Within DFT-LDA, WSSe (space group R3m) is found to have a volume of 18.3 Å³/atom.